DD-RSH-CAM run on ordered Ga0.125Al0.875N (space group #8), substitutional W impurity at the Ga site, ordered phase of the alloy finished: ZPL (e⁻ capture at q = +2) = 3.36 eV, Franck-Condon shift dFC for capture of an electron by a center of charge +2 = 0.81 eV, ⟨ħω⟩ (e⁻ capture, initial q = +2) = 97 meV, lower bound to the Huang-Rhys S factor for electron capture at a centre in charge state +2 = 8.4, classical ΔEb for nonradiative electron capture at charge +2 = 1.99 eV, emission maximum assuming radiative electron capture by a center of charge +2 = 2.55 eV
r²SCAN run on β-Si3N4 (space group #176), C in an interstitial position, charge state +4, Cs symmetry finished: mean separation of the defect's carbon atom from 3 neighbouring nitrogen atoms = 1.361 angstrom, total spin moment m_spin = 0 μ_B
RPBE run on B20 CoSi, substitutional Y impurity at the Co site (remark: not checked against measurements) finished: trace of the relaxation volume tensor = 21.4 Å3, dE_f/dε for biaxial strain in the (001) plane, tension positive = -335 meV/%, formation energy change per unit tensile strain under [100] uniaxial stress = -120 meV/%
RPBE//r2SCAN+rVV10 run on α-AlF3(01-12) with one added AlF3 unit, reaction Al(Me2amd)2* + F* + H(Me2amd)(g) → Al(Me2amd)3* + HF(g) (Me2amd = N,N'-dimethylacetamidinate) at the added Al atom (originally bonded to 5 F), 1.92 nm² cell (remark: not checked against measurements; a state may be metastable) finished: reaction energy of ligand uptake = 2.13 eV
HSE06 run on F substituting for N in free-standing single-layer h-BN (remark: depends on the cell's size; a lower bound, as the guest's own compounds aren't counted; not checked against measurements) finished: formation energy of the neutral defect under B-rich conditions, with μ_F referenced to F2 gas = -0.49 eV, formation energy of the neutral defect under N-rich conditions, with μ_F referenced to F2 gas = 2.18 eV
r2SCAN+rVV10 run on freestanding ZrO2 membrane with (-111) faces and 5 cation layers, derived from the monoclinic P21/c polymorph, surface loading of 5 H2O for every 44 Å² of each face (remark: this method missed its lab check) finished: surface energy (mean of both faces, relative to the crystal and free H2O at 0 K) = -0.7 J/m², mean H2O uptake energy per molecule, relative to the adsorbate-free film (negative if downhill) = -1.141 eV
rev-vdW-DF2 run on reaction Ti(CH3CH(CH2)CH3)(CH3)Cl2* → Ti(CH3C(CH2)CH3)(CH3)Cl2* + H* on Al-terminated γ-TiAl(110) (remark: further bonds break past the saddle) finished: r(C···H) of the scissile bond in the transition structure = 1.53 angstrom, TS imaginary mode frequency with a frozen slab (absolute value) = 490 cm^-1, Q_ads^TS (Bader, net) = -1.52 e, ZPE(TS) − ZPE(reactant state) = -0.13 eV
HISS run on N_O in low-density a-InGaZnO4 (4.75 g/cm³), fourfold-coordinated O site, originally 1.88 Å from Ga, 2.01 Å from Zn, 2.26 and 2.45 Å from two In (remark: a learned potential made the glass; not checked against measurements, and a related check on crystals missed; a single hole may be bound too weakly; one site in one model) finished: (+/0) charge transition level below the CBM = 0.79 eV, (0/-) charge transition level below the CBM = 1.20 eV, (+/0) charge transition level above the VBM = 2.62 eV, (0/-) charge transition level above the VBM = 2.20 eV